Crystal & Symmetry & System & Method & Remark & Result \\
\hline
LaTeO$_{4}$F & C2/m & - & GGA-PBEsol & - & Debye temperature from elastic constants 210.6 K \\
In$_{5}$NAs$_{4}$ & I$\bar{4}$ & Pb$_{In}$ (next to 4 As), sublattice concentration 1/20 & HSE06 hybrid DFT & doubtful & substitution energy E$_{sub}$ 1.5 eV \\
rock-salt ScSe & Fm-3m & Ge substituting for Sc, 1 in 16 & r2SCAN meta-GGA & - & lattice constant a 5.483 Å; doped-site bond distance d$_{avg}$, averaged over the 6 nearest neighbours 2.715 Å; lattice volume change on a per-atom basis 0.708 % \\
TiIn & Pmma & (100) surface, 9.7 Å film & HSE06 hybrid DFT & doubtful: it includes the strain energy of another functional's geometry & specific surface energy 1.2 J/m2 \\
Cd$_{2}$MgS$_{3}$ (100) surface & Cmc2$_{1}$ & 6.1 Å slab & HSE06 hybrid DFT & - & ⟨d$_{NN}$⟩ 2.453 Å; distance between the top and bottom atomic planes of the slab 4.205 Å; closest atom–atom distance 2.446 Å \\
MgSnSb2 & I-42d & Cu substituting for Mg, 1 in 10 & r2SCAN+rVV10 & doubtful: it includes the strain energy of another functional's geometry & substitution energy E$_{sub}$ 1.4 eV \\
AgAuSc & - & (110)-oriented film, ≈7 Å thick, Ag → Cu substitution at the outermost Ag sites & optB88-vdW & - & electronic density of states near the Fermi level (within about 0.2 eV) 0.683 states/eV per atom \\
Cu$_{2}$Sc$_{2}$Si$_{3}$ & P2$_{1}$/m & Cu$_{Sc}^{×}$ (9-fold site), simulation box of 28 atoms & HSE12s & - & electronic density of states near the Fermi level (within about 0.4 eV) 0.190 states/eV per atom \\
AgAu$_{2}$Pd$_{5}$ & Pbam & - & r2SCAN meta-GGA & - & electronic density of states near the Fermi level (within about 0.4 eV) 1.005 states/eV per atom \\
Al$_{2}$In$_{2}$P$_{3}$Sb & Cm & - & SevenNet-l3i5+D3(BJ) (machine-learned potential) & - & cell volume per atom 25 Å3/atom \\
InAg$_{2}$Mg$_{2}$ & - & (100)-oriented film, about 8 Å thick, orientation given in the ordered crystal's axes, with mercury in place of the outermost silver & PBEsol+D3(BJ) & doubtful & electronic density of states near the Fermi level (within about 0.2 eV) 0.389 states/eV per atom \\
Pt$_{2}$Se$_{3}$Te & P2$_{1}$/m & 2D sheet, layer count 2 & rVV10 & - & workfunction 5.1 eV \\
ScGeTe & P4/nmm & - & PET-OMat-S (machine-learned potential) & - & elastic stiffness c44 44.93 GPa; ν$_{H}$ 0.206; polycrystalline longitudinal sound velocity 4.537 km/s; transverse sound velocity v$_{t}$ of the polycrystalline aggregate 2.762 km/s; Debye temperature from elastic constants 323.3 K \\
TlGdSe$_{2}$ & R$\bar{3}$m & - & HSE06 hybrid DFT & - & theoretical electronic band gap 1.4 eV \\
AlHf$_{2}$Ge$_{4}$ & P$\bar{4}$m2 & Zn$_{Al}$, dopant: Zn, 25% & r2SCAN-L & - & electronic density of states near the Fermi level (within about 0.4 eV) 0.310 states/eV per atom \\
ScSbTe (010) surface & Pnma & 6.1 Å slab & optB88-vdW & - & electronic density of states near the Fermi level (within about 0.2 eV) 0.603 states/eV per atom \\
FeTaGe & P6$_{3}$mc & - & r2SCAN meta-GGA & - & net magnetic moment μ 0.5 μ_B/atom \\
MgPbSe2 & R3m & (11-20) surface, 12.0 Å film & mBEEF & - & valence band maximum below the vacuum level 5.1 eV \\
AuBa$_{8}$N$_{2}$ & C2/m & Sr$_{Ba}$ (6-fold site), dopant: Sr, 4.17% & r2SCAN meta-GGA & - & electronic density of states near the Fermi level (within about 0.4 eV) 0.828 states/eV per atom \\
Nb8Ir & I4/mmm & (110) surface, 6.8 Å film & r2SCAN meta-GGA & - & specific surface energy 2.6 J/m2 \\
CrV$_{2}$Ti & P4/mmm & - & r2SCAN meta-GGA & - & electronic density of states near the Fermi level (within about 0.4 eV) 1.345 states/eV per atom \\
Sc2NO & C2/c & - & HISS & - & theoretical electronic band gap 0.0 eV \\
Ta3VW2 & P4/mmm & (110) surface, 9.0 Å film & SOGGA & doubtful: it includes the strain energy of another functional's geometry & specific surface energy 3.1 J/m2 \\
ZrO2 & P42/nmc & Mn substituting for Zr, 1 in 8 & r2SCAN meta-GGA & - & total spin magnetic moment of the cell 3 Bohr magnetons; highest spin moment of any atom 2.869 Bohr magnetons \\